{"formula": "cubic Sr4SiBi4", "sg": "#218", "xc": "HSE06", "calculated E_g [eV]": 0.71}
{"formula": "triclinic (PH4)Cl·3HF", "sg": "#1", "xc": "HSE06", "calculated E_g [eV]": 6.87}
{"formula": "tetragonal TaBO4", "sg": "#141", "case": "temperature: 300, grain: 20", "xc": "Boltzmann equation in r2SCAN", "average lattice thermal conductivity at room temperature from the Boltzmann transport equation with r2SCAN [W/m·K]": 46.09, "lattice thermal conductivity along the least conductive direction at room temperature (BTE, r2SCAN) [W/m·K]": 43.17, "anisotropy factor κ_lat(max)/κ_lat(min) at room temperature from the BTE with the r2SCAN meta-GGA": 1.20, "average frequency-normalised phonon linewidth at room temperature (Boltzmann transport, r2SCAN) [%]": 0.60, "fraction of the phonon thermal conductivity carried by interband tunneling at room temperature (r2SCAN BTE) [%]": 1.00, "average lattice thermal conductivity at room temperature for a grain size of 20 nm (r2SCAN) [W/m·K]": 9.1}
{"formula": "cubic RbZn13", "sg": "#226", "xc": "r²SCAN", "E_f [eV atom⁻¹]": -0.08}